Computed values

We ran DD-r2SCANH on ScNaSSe in R3m (at the lattice parameters of ScAgSSe) and found that its theoretical direct band gap is 3.714 eV. We ran r2SCAN on WGe2 in I4/mmm (-0.5% strain applied along the [110] axis) and found that its DOS within ~0.2 eV of EF is 0.213 states/eV per atom, its average Fermi velocity is 4.663 10⁵ m/s, its strain energy Es is 0.493 meV atom⁻¹ and its uniaxial stress (tension positive) is -2.019 GPa. We ran HSE06+BSE on GaAlN2 in R3m and found that its RI at 589 nm (incl. excitons) is 2.329. When CoAl4 in R-3m is calculated with WC, the DOS within ~0.2 eV of EF is 0.485 states/eV per atom, the spin polarization around the Fermi energy is -15.76 % and the largest local spin magnetic moment μ_spin is 0.620 μB. When TiSiTe in P4/nmm is calculated with vdW-DF3-opt2 (remark: doubtful: it relaxed to a cell whose proportions differ from the given one's by over 8%), the DOS within ~0.4 eV of EF is 0.348 states/eV per atom. We ran PBEsol on CsKNa2Te2 in P4mm (+2.4% equibiaxial strain in (110)) and found that its lowest optical-branch frequency at the BZ center (negative for an imaginary mode) is 44.82 cm⁻¹. When TaPd in P4/mmm is calculated with EAM (force field) (remark: doubtful: it relaxed to a cell whose proportions differ from the given one's by over 8%), the cell volume per atom is 17 Å3/atom. When MgLaCuGa2 in I-4m2 is calculated with PBEsol, the theoretical band gap is 0.0 eV. When Mg5ZnO6 in P-6m2 (-1% equibiaxial strain in (11-20)) is calculated with r2SCAN, the ε⊥ (normal to the (11-20) plane) is 1.167 %. When Hf4AuGa in I422 is calculated with r2SCAN, the crystal density is 13.52 g/cm³, the mean NN distance is 2.803 Å, the unit cell dimension a is 6.732 Å, the lattice constant c is 5.315 Å and the mean distance between the gold site and the 10 closest atoms is 2.832 Å. We ran HSE06 on CsGaCdBr6 in P312 (on the lattice of CsScCdBr6) and found that its theoretical direct band gap is 3.648 eV. When Sc2Si3 in Imm2 is calculated with LDA, the formation enthalpy is -0.6 eV per atom. We ran LDA+SOC on MgWSe4 in P2/c and found that its DOS within ~0.4 eV of EF is 0.341 states/eV per atom. When Mg4PdCu in I422 is calculated with BEEF-vdW, the cell volume per atom is 19 Å3/atom. When LaPdO4 in P-1 is calculated with HSE06 (remark: doubtful: the run may have ended in a false, metastable or unconverged electronic or spin state), the DOS within ~0.2 eV of EF is 0.224 states/eV per atom. We ran LDA on SnGe3Se4 in Pm and found that its cell volume per atom is 23 Å3/atom. We ran HISS+SOC on CdCuSi in F-43m and found that its theoretical band gap is 0.0 eV. We ran MACE-MPA-0 (machine-learned potential) on MnCo3Ga4 in P4/mmm and found that its lowest optical-branch frequency at the BZ center (negative for an imaginary mode) is 81.85 cm⁻¹. When Y2Au2Ga in Cmmm is calculated with HSE06 (remark: without LO-TO splitting), the ω_max(Γ) is 172 cm⁻¹. We ran r2SCAN on CuNi2Sn in P4/mmm (remark: doubtful: the cell and its end members may not have kept one structure) and found that its alloy formation enthalpy from the Pm-3m parent compounds Ni3Sn and Cu3Sn is -11.07 meV atom⁻¹. When AgBSe2 in Cc is calculated with PBEsol, the bulk elastic modulus is 26 GPa. When RbF2 in I4/mmm (+1% strain applied along the [100] axis) is calculated with HSE06, the lowest optical-branch frequency at the BZ center (negative for an imaginary mode) is -32.46 cm⁻¹. When MgPd2Ag in P4/mmm is calculated with HSE06, the theoretical band gap is 0.0 eV. We ran PBEsol on Sn6STe5 in P-3m1 (at 1 GPa) and found that its lowest optical-branch frequency at the BZ center (negative for an imaginary mode) is 21.66 cm⁻¹.